First-principles data

1. CsRbCdSnTe₄ (space group I222, No. 23): PET-MAD-S 1.6+D3(BJ) (machine-learned potential) E_mix (ref. Rb₂CdSnTe₄ and Cs₂CdSnTe₄, both I4̄2m) 3.824 meV/atom
2. CsRb₃Cd₂Sn₂Te₈ (space group P222, No. 16): HSE06 hybrid DFT E_mix (ref. Rb₂CdSnTe₄ and Cs₂CdSnTe₄, both I4̄2m) 1.712 meV/atom